First-principles data

A copper-for-calcium substitution in calcium pyroniobate (Ca₂Nb₂O₇) [Fd3̄m, no. 227] (1/8 substitution) was studied in HSE (remark: doubtful), where its computed maximum bandgap in the neighbourhood of the Fermi energy equals 2.656 eV. In the lab, undoped Ca2Nb2O7 (phase not stated) shows a band gap of 4.3 eV (powder).

In₂AlGa₂P₄As [Cm, no. 8] was studied in HSE, where its volume per atom equals 23 Å^3/atom.

Within r2SCAN+SOC, Cu₂InSe₂S(010) [Cc, no. 9] (slab thickness = 17.6 Å) is found to have a DOS within ~0.2 eV of E_F of 0.576 states/eV per atom.

Within PBEsol+D3(BJ), Sb substituting for Mg in Mg2CdHgSe4 [I-42m] (25% Sb) is found to have a computed energy of the lowest unoccupied state relative to the highest occupied state of 0.000 eV.

A lithium-for-zirconium substitution in rocksalt zirconium nitride (doped with 12.5% lithium) was studied in HISS, where its DOS within ~0.4 eV of E_F equals 0.201 states/eV per atom.

LiCrSe₂(101̄0) [P3̄m1, no. 164] (slab thickness = 9.5 Å) was studied in HISS, where its electron affinity equals 5.0 eV.

Within r2SCAN+D4, FrNa₂P(100) [Pmmn, no. 59] (slab thickness = 7.4 Å) (remark: doubtful: the gap is so narrow that the bands may be crossed or inverted) is found to have a computed E_g (direct) of 0.201 eV.

Within HSE, RbSr₂BiO₅(100) [Immm, no. 71] (slab thickness = 6.3 Å) is found to have a computed E_g (direct) of 2.551 eV.